ωB97M-V/SMD//B3LYP-D4 run on the aqueous cleavage of the Si-N bond of Si(OSiH3)3-NHSiH3 (a cluster model of silicon oxynitride) by OH⁻, 3 further explicit waters, etchant at 1 mol/L, associative path (remark: this method missed its lab check) finished: Gibbs energy of the reactant complex relative to the separated reactants (25 °C) = 33.2 kJ/mol, Gibbs energy of the first transition state relative to the separated reactants (Si-O forms, 25 °C) = 39.9 kJ/mol, Gibbs energy of the first intermediate relative to the separated reactants (adduct, 25 °C) = -2.8 kJ/mol, Gibbs energy of the second transition state relative to the separated reactants (H transfer, 25 °C) = 37.1 kJ/mol, Gibbs energy of the second intermediate relative to the separated reactants (adduct, 25 °C) = 25.5 kJ/mol, Gibbs energy of the product complex relative to the separated reactants (25 °C) = -37.0 kJ/mol